Crystal	Symmetry	System	Functional	Remark	Result
Al7PAs6	R3m, no. 160	ε_biax = +2% in the (0001) plane	GFN1-xTB (tight binding)	-	V/N 22.2 Å³/atom
In3S4	Cmmm, no. 65	-3% strain applied along the [010] axis	HSE	-	theoretical band gap 0.00 eV
CoPtNi2Cu4	I4mm, no. 107	-	r²SCAN	without LO-TO splitting	top zone-centre optical mode 263 cm⁻¹
Cr3Fe	Cmcm	-0.8% biaxial strain in the (001) plane	MEAM (force field)	-	energy relative to the unstrained structure 1.783 meV atom⁻¹; mean in-plane stress (negative in compression) -3.064 GPa